Simulation summary

At the mBJ level, BaSr2Hf3O9 [P-3m1, #164] (on the lattice of BaSr2Ti3O9) shows a m_e* of 0.49 m_0.

At the LDA level, ordered Al0.125In0.125Ga0.75As [I-42m, #121] (-1% uniaxial strain along [100]) shows a m_e* of 0.04 m_0.

According to PBEsol, ordered Ba0.5Sr0.5TiO3 [P4/mmm, #123] (-1% uniaxial strain along [001]) has a m_e* of 0.56 m_0.

At the PBEsol level, InGaAl2S5O [P1, #1] (+3% biaxial strain in the (001) plane, other dimensions held) shows a m_e* of 0.18 m_0.

According to LDA, GaBN2 [P-62m, #189] (at 0.5 GPa) has a m_e* of 0.34 m_0.

At the PBEsol level, KLaTi2O6 [Amm2, #38] (remark: doubtful) shows a m_e* of 0.62 m_0.

According to r2SCAN+D3(BJ), ordered Hg0.5Cd0.5S0.5Se0.5 [P3m1, #156] has a m_e* of 0.04 m_0.

According to GFN1-xTB (tight binding), alpha-silicon nitride (-2.4% uniaxial strain along [0001]) has a m_e* of 0.82 m_0. Experiment gives Si3N4 (amorphous) an electron mass of 0.5 m_e (film, approximate value).

At the r²SCAN level, ordered In0.4Al0.6P0.4As0.6 [R3m, #160] shows a m_e* of 0.36 m_0.

According to PBEsol, Ga4AlBN6 [Cm, #8] has a m_e* of 0.26 m_0.

At the PBEsol level, SrAl2TiO6 [I-42m, #121] shows a m_e* of 1.32 m_0.

At the r²SCAN level, HfZrTi2O8 [C222] (+1.5% uniaxial strain along [010]) (remark: doubtful) shows a m_e* of 0.86 m_0.